Calculated properties

r2SCAN+rVV10 predicts that the reaction Ga(CH3)2* → GaCH3* + CH3* (decomposition of an adsorbed fragment; the group's CH3 moves to a surface Ge atom that is three or more bonds from its site, and its Ga atom bonds to a surface Ge atom that is bonded to its site) at neighbouring atoms of two dimers in one row (Ge-Ga(CH3)2 and Ge-CH3) on Ge(001)-(2×1) with no spectator adsorbates around the reaction site (surface cell area 2.56 nm²) (remark: the surface rearranged as it relaxed) has a length of the new C-Ge bond in the product of 1.98 Å and a length of the new Ga-Ge bond in the product of 2.34 Å.